First-principles data

Q: What does PBE0-D3(BJ)//ωB97X-D3(BJ) give for the gas-phase dissociation SiF(OH) → Si(OH) + F (remark: not checked against measurements)?
A: The dissociation energy at 0 K is 6.31 eV.

Q: What does RPBE//r2SCAN+rVV10 give for the etch step *RuOCl + *Cl → RuOCl2(g) (the Ru is an adatom, and takes Cl from the terrace) on Cl-covered Ru(0001) (1.0 Cl atoms per nm² on the terrace) (1.01 nm² cell) (remark: not checked against measurements; a higher saddle may lie on the way; its electronic state is in doubt; the open-shell product is less sure)?
A: The highest overall barrier between any state and a later state, with the desorption step counted is 3.83 eV.